Formula; Space group; Method; Density of electronic states g(E) within roughly 0.2 eV on either side of the Fermi level [states/eV per atom]
Rh₂Mg₂P; P4/mbm, #127; DFT-LDA; 0.463
NiZnYGe₂; I4̄m2, #119; mTASK; 0.205